r²SCAN+rVV10 run on P (space group Cmce, no. 64), black-phosphorus-type structure, axes a < c < b, in tension along [001], other stresses relaxed finished: lateral strain in the [100] direction at 30% elongation = -2.3 %, lateral strain in the [100] direction at 32.5% elongation = -2.3 %
HISS run on rutile (TiO₂), substitutional ruthenium impurity at the titanium site (Ru_Ti), net spin 2 μB at charge +2 and 3 μB at charge +1 (remark: a lower electronic state was found; depends on the cell's size; such values missed their lab check) finished: Franck–Condon energy EFC in final charge state +2, from the ground-state geometry of initial charge state +1 = 0.83 eV, SHR in charge state +2, from the geometry of charge state +1 = 23, 1D effective phonon energy ħΩ, charge +2, +2/+1 CCD = 28 meV, Franck–Condon energy EFC in final charge state +1, from the ground-state geometry of initial charge state +2 = 1.11 eV, SHR in charge state +1, from the geometry of charge state +2 = 32, 1D effective phonon energy ħΩ, charge +1, +2/+1 CCD = 29 meV